DFT results

compound	space group	case	functional	remark	result
gas-phase reaction [AlCl2(SH)]2 → 2 AlCl2(SH)	-	-	a collision-limit estimate on ωB97M(2)//PBE0-D3(BJ)	not checked against measurements	upper bound on log10(k∞/s⁻¹) at 200 °C 2.0; upper bound on log10(k∞/s⁻¹) at 300 °C 5.2; upper bound on log10(k∞/s⁻¹) at 400 °C 7.5
single Ti atom on freestanding InSe monolayer with one Se vacancy in the top Se layer	-	where it lands from above	r2SCAN+rVV10	-	Bader charge on the Ti atom 1.07 e; μ_Ti (Hirshfeld) 1.81 μ_B; total magnetic moment 2 μ_B; closest Ti–Se distance 2.66 angstrom; closest Ti–In distance 2.78 angstrom
4H-SiC	P63mc	Cr on C's site, on the 2a site with 4 Si neighbours at a mean 1.89 Å, with the pure elements as reservoirs	DFT-HSE06	a hybrid suits this metal reservoir poorly; not checked against measurements	formation energy with the Fermi level at midgap 6.37 eV; thermodynamically stable charge state at E_F = E_VBM + E_g/2 1 e; ΔE_f(q = +3) with the Fermi energy at the VBM 3.87 eV; ΔE_f(q = +2) with the Fermi energy at the VBM 4.13 eV; ΔE_f(q = +1) with the Fermi energy at the VBM 4.80 eV; ΔE_f(q = 0) with the Fermi energy at the VBM 6.97 eV
gas-phase dissociation SeCl(NMe2) → Se(NMe2) + Cl	-	-	B2GP-PLYP-D3(BJ)//ωB97X-D3(BJ)	not checked against measurements	BDE(0 K) 2.48 eV
*CNH → *CN + *H on NbSi2(10-12) (Si-terminated)	-	-	rev-vdW-DF2	the surface itself rearranges	r(N···H) of the scissile bond in the transition structure 1.42 angstrom; magnitude of the imaginary frequency at the transition state in the rigid-slab approximation 1100 cm-1; net adsorbate charge at the transition state from Bader analysis -1.54 e; ΔZPE‡ (forward) -0.21 eV
amorphous InGaZnO_x (In/Ga/Zn molar ratio 3/1/1)	-	Zn atom (bonded to 5 O; to 4 O without the defect; 3.97 Å from the defect) at an O vacancy holding two H (charge +2; as one H on metal and a hydroxyl; the missing O was bonded to 3 In and 1 Ga; nearest metals Ga at 1.7 Å, In at 2.3 Å, In at 2.6 Å, In at 2.9 Å and In at 3.3 Å)	DFT-r2SCAN	such values missed their lab check; a learned potential made the glass	nuclear quadrupole coupling constant C_Q of ⁶⁷Zn -11.6 MHz; EFG asymmetry parameter η 0.86
reaction Co(tmeda)Cl2* + Al* → Co(tmeda)Cl* + AlCl* on Al/Co-terminated CoAl(110)	-	tmeda: tetramethylethylenediamine	harmonic transition-state theory on optB88-vdW//rev-vdW-DF2	the same calculation in rev-vdW-DF2 missed its lab check on barriers; the path may rise further; only an estimate, as no saddle converged; further bonds break past the saddle	200 °C forward rate constant per site at unit coverages, log10(k/s⁻¹) 4.8; 300 °C forward rate constant per site at unit coverages, log10(k/s⁻¹) 6.0; 400 °C forward rate constant per site at unit coverages, log10(k/s⁻¹) 6.9; log10(k_rev/s⁻¹) at 300 °C, per site at unit coverages -7.3
hydroxylated α-cristobalite SiO2(101) (single silanols, 4.9 OH/nm²)	-	C atom (in C2H5Zn; bonded to 2 H, C and Zn) of the adsorbed product of the step O-SiMe3* + ZnEt2 → O-ZnEt* + SiMe3Et (earlier: SiMe3(NMe2) binds at O-H and loses NMe2 as HNMe2), coverage 0.61 per nm²	r2SCAN ΔSCF on r2SCAN+rVV10 geometries	not checked against measurements; the product may have lower forms	core-level C 1s binding-energy shift (relative to C bonded to 2 H, C and Zn in gaseous ZnEt2) 0.24 eV; initial-state part of the C 1s shift (relative to C bonded to 2 H, C and Zn in gaseous ZnEt2) 0.86 eV; final-state (screening) part of the C 1s shift (relative to C bonded to 2 H, C and Zn in gaseous ZnEt2) -0.62 eV
monoclinic HfO2	-	C_O, on the O site with 4 Hf neighbours at a mean 2.20 Å, net spin 1 μB at charge -1 and 0 μB at charge -2	HISS	one charge is never the lowest (negative U); such barriers missed their lab check, and real ones can be far lower	classical e⁻ capture barrier (CCD curve crossing, q_initial = -1) 0.85 eV; E_b (Marcus), electron capture, q = -1 0.82 eV
gaseous HfF4(NCMe)	-	name: (acetonitrile)tetrafluorohafnium	ωB97M-V without VV10//ωB97X-D3(BJ)	not checked against measurements	static electronic polarizability (α_xx + α_yy + α_zz)/3 9.65 Å³
reactant complex of the gas-phase reaction Al(CH3CH(CH3)O)(CH3)2 + HOSiH2OSiH2OH → Al(OSiH2OSiH2OH)(CH3)2 + CH3CH(CH3)OH	-	singlet; path: proton relay through the neighboring OH; second reactant: a molecular model of a pair of neighbouring silanols; surface modeled: silica	r2SCAN-D4//ωB97X-D3(BJ)	not checked against measurements	ΔH_298 with respect to the isolated reactants -116.2 kJ/mol
non-crystalline Ga2O3	-	O atom (bonded to 3 Ga at 1.85 to 1.93 Å), defect-free, quenched sample 2	LAK on r2SCAN geometries	such values missed their lab check; a learned potential made the glass	NQCC C_Q for ¹⁷O 4.74 MHz
reaction Mo(CO)(NH3)(g) + e⁻ → Mo(CO)⁻(g) + NH3⁺(g) + e⁻	-	-	ωB97M-V//ωB97X-D3(BJ)	not checked against measurements; a ground state's spin is unsure; spin-contaminated	0 K thermochemical threshold energy 10.36 eV
Au substituting for Mo in free-standing monolayer 2H-MoS2	-	-	r2SCAN+rVV10 + spin-orbit coupling	its spin or shape changed in this method; such values missed their lab check	(2+/+) thermodynamic transition level above the valence band edge -0.67 eV; (2+/+) thermodynamic transition level below the conduction band edge 2.40 eV; vacuum-aligned ε(+2/+1) -6.80 eV; (+/0) thermodynamic transition level above the valence band edge 0.37 eV; donor ionization energy (+/0) 1.36 eV; vacuum-aligned ε(+1/0) -5.75 eV
vapor-phase elimination of atomic I from PbI2 to give PbI	-	-	CCSD(T)//ωB97X-D3(BJ)	not checked against measurements	BDE(0 K) 2.23 eV
gaseous GeF3(OH)	-	name: trifluoro(hydroxy)germane	binary-encounter-Bethe (BEB) theory on Hartree-Fock orbitals with an ωB97M-V threshold	not checked against measurements	maximum total electron ionization cross section σ_max 6.62 Å²; energy of the electron-impact ionisation cross-section maximum 114 eV
tetragonal Al3Zr	I4/mmm	Zr_Al, site of multiplicity 4 and symmetry 4mm, D023 structure	DFT-r2SCAN	-	ΔV_rel, 128-site supercell 10.4 Å³; Bader charge of the Zr antisite atom 0.64 e
a-InZnO (In:Zn = 2:1)	-	In atom (bonded to 6 O; 2.57 Å from the defect) at interstitial H (charge -1; as a hydroxyl; nearest metals Zn at 2.2 Å, In at 2.6 Å, Zn at 2.9 Å, In at 3.1 Å and In at 3.1 Å)	DFT-r2SCAN	such values missed their lab check, which had only other elements; a learned potential made the glass; the structure isn't a minimum in HSE06; it may ionize in a larger cell; metals trap two of the electrons, and in HSE06 such forms are almost never as stable as charge +1; includes a lasting rearrangement of the glass; the sign means little, as η is near 1	¹¹⁵In C_Q 153 MHz; EFG asymmetry parameter η 0.99
Ga-site W with added H close to the a-SiO2/a-InGaZnO4 interface	-	2.7 Å into the amorphous InGaZnO4 from interface 1	DFT-HSE06	one site in one model; one charge is only metastable; the glass itself may hold the carrier; the passivant doesn't stay bonded at the defect; includes a wider rearrangement of the stack; an unsure charge correction; its depth differs with its charge; this method missed its lab check	(+4/+2) charge transition level above the VBM of amorphous InGaZnO4 3.25 eV; (+4/+1) charge transition level above the VBM of amorphous InGaZnO4 3.09 eV
rutile F2Mg	P42/mnm	Li_Mg, with the pure elements as reservoirs	DFT-HSE06	not checked against measurements	formation energy with the Fermi level at midgap 3.01 eV; thermodynamically stable charge state at E_F = E_VBM + E_g/2 -1 e; ΔE_f(q = 0) with the Fermi energy at the VBM 6.83 eV; ΔE_f(q = -1) with the Fermi energy at the VBM 7.74 eV
bulk In2O3	Ia-3	etch reaction 1/2 In2O3(s) + 3 HCl(g) + N2H4(g) → InCl3(N2H4)(g) + 1.5 H2O(g)	ωB97M-V//r2SCAN+rVV10	only r2SCAN+rVV10 has a lab check's verdict; the last uptake includes an O atom's return to its site	energy change of the overall reaction per etched atom -1.49 eV
N(CH3)2* → CH3NCH2* + H* on the Si/Ti-terminated C54-TiSi2(131) surface (lattice parameters a < b < c)	-	-	RPBE//rev-vdW-DF2	-	E_a from the adsorbed reactant 1.47 eV
gas-phase reaction Al(N(CH3)2)2(dmap) → Al(CH3N(CH3)CH2CH(CH2)O)(N(CH3)2) + HN(CH3)2	-	dmap: 1-dimethylamino-2-propoxide	PBE0-D3(BJ)	-	modulus of the imaginary harmonic frequency of the transition structure 538 cm-1; r(C···H) of the scissile bond in the transition structure 1.676 angstrom; r(Al···N) of the scissile bond in the transition structure 1.983 angstrom; TS N···H distance (bond formation) 1.147 angstrom
amorphous InGaZnO_x (In/Ga/Zn molar ratio 5/1/6)	-	O atom (bonded to 2 In and 2 Zn; 2.86 Å from the defect) at an O vacancy holding one H (charge -1; as H on metal; the missing O was bonded to 1 In, 1 Ga and 1 Zn; nearest metals In at 1.7 Å, In at 2.0 Å, In at 2.3 Å, Zn at 2.3 Å and Zn at 3.7 Å)	DFT-r2SCAN	not checked against measurements; a learned potential made the glass; the structure isn't a minimum in HSE06; metals trap two of the electrons, and in HSE06 such forms are almost never as stable as charge +1; without the cell's charged background, about 0.2 eV higher per unit of positive charge; with the core hole its sign may differ	initial-state oxygen 1s core-electron binding energy minus its mean value in the film without defects -0.36 eV; O 1s binding energy shift in the initial-state approximation, relative to the same atom without the defect 0.13 eV